DFT results

formula & symmetry & system & theory & remark & result \\
\hline
trigonal Sn$_2$Rb$_2$PSb & #156 & - & DFT (PBEsol) & - & elastic stiffness c13 15.57 GPa; elastic stiffness c33 40.11 GPa; elastic stiffness c44 15.92 GPa; ν$_{VRH}$ 0.254; longitudinal wave velocity of the polycrystalline aggregate 3.196 km/s; shear sound speed (polycrystalline) 1.835 km/s \\
tetragonal SnBaLi$_2$O$_4$ & #121 & - & r²SCAN+D3(BJ) & - & average high-frequency dielectric constant 3.472; mean long-wavelength refractive index 1.863; double refraction (n$_e$ − n$_o$) 0.039 \\
Na2TlBiI3Br3 & P1 & - & DFT (r2SCAN) & - & ρ$_{calc}$ 4.678 g/cc; ⟨d$_{NN}$⟩ 2.992 angstrom; unit-cell parameter a 7.738 angstrom; lattice parameter b 7.830 angstrom; c-axis lattice parameter 8.493 angstrom; average distance d$_{avg}$ from I to the 4 nearest atoms 3.235 angstrom \\
hexagonal Cu$_2$Co & #189 & - & EAM (force field) & without LO-TO splitting & maximum zone-center phonon frequency (no LO-TO splitting) 267 1/cm \\
orthorhombic V$_2$NbTaN$_4$ & #25 & - & DFT (r2SCAN) & - & electronic density of states near the Fermi level (within about 0.2 eV) 0.087 states/eV per atom \\
rhombohedral ZnMg$_3$Ge$_2$O$_8$ & #166 & on the lattice of Mg3ZnSi2O8 & TASK & - & calculated band-gap energy 4.5 eV \\
trigonal MoSeTe & #164 & on the lattice of ZrSeTe & rVV10 & - & ⟨d$_{NN}$⟩ 2.704 angstrom; average distance from the Mo site to its 6 nearest neighbors 2.748 angstrom \\
Gd3ScO & Pm-3m & -1.2% biaxial strain in the (001) plane & hybrid DFT (HSE06) & not the ground state & calculated band-gap energy 0.0 eV \\
monoclinic Mg$_3$CdS$_2$Te$_2$ & #6 & +1.5% biaxial strain in the (001) plane & WC & - & calculated band-gap energy 0.9 eV \\
trigonal CGe$_8$Si$_3$ & #156 & - & hybrid DFT (HSE06) & without LO-TO splitting & maximum zone-center phonon frequency (no LO-TO splitting) 647 1/cm \\
tetragonal RbCsBr$_2$ & #123 & - & HSE06+BSE & - & refractive index at λ = 589 nm from the Bethe–Salpeter equation 1.901 \\
cubic Ba$_2$Ge & #225 & - & DFT (PBEsol) & - & B$_0$ 23 GPa \\
hexagonal CsBC & #187 & - & PBEsol+D3(BJ) & without LO-TO splitting & maximum zone-center phonon frequency (no LO-TO splitting) 752 1/cm \\
monoclinic NbSb$_4$ & #15 & - & DFT-LDA & doubtful: it includes the strain energy of another functional's geometry & formation energy per atom 0.0 eV per atom \\
orthorhombic GaY$_4$N$_5$ & #71 & on the lattice of Sc4GaN5 & hybrid DFT (HSE06) & - & lowest optical-branch frequency at the BZ center (negative for an imaginary mode) -166.5 1/cm \\
tetragonal Fe$_2$CaS$_4$ & #87 & - & HSE03 & - & lowest optical-branch frequency at the BZ center (negative for an imaginary mode) -71.48 1/cm \\